r²SCAN run on ScTaN2 (#123) finished: magnetic moment = 0.00 μB per atom
r²SCAN run on GeMo2O8 (P2/c), (010) surface finished: surface energy = 0.12 J/m²
r²SCAN run on DyY2Ni (#62) finished: volume = 26.4 Å³ per atom
r²SCAN run on ScPd2Zn (#139) finished: magnetic moment = 0.00 μB per atom
r²SCAN run on nickeline (NiAs) (#194) finished: shear modulus = 58 GPa, Young's modulus = 154 GPa
RPBE run on Ta2Mo (#139) finished: adsorption energy of H by RPBE = -0.77 eV, adsorption energy of OH by RPBE = -1.349 eV, adsorption energy of H less that of OH by RPBE = 0.58 eV
r²SCAN run on SmCuAl (P-62m) finished: formation energy = -0.45 eV per atom
r2SCAN+rVV10 run on Ge6Sb3Te12F (#8), non-spin-polarized finished: volume = 29.7 Å³ per atom
r2SCAN+U run on Li2Ni3Si3O10 (#15) (remark: the magnetic order is undecided) finished: largest atomic moment = 1.71 μB, magnetisation = 0.13 T, lead of parallel spins over the best other order = -3 meV per magnetic atom
HSE06 run on Tl3NbSe4 (#217) finished: computed least direct gap = 2.61 eV
r²SCAN run on TaBO4 (I41/amd) finished: density = 8.00 g/cm³, energy above competing phases = -68 meV/atom, cohesive energy = 7.18 eV/atom; vs lab value: density 7.86 g/cm³ (behierite)
r²SCAN run on In4Si2O8(OH)F3 (Pc) finished: computed band gap = 3.38 eV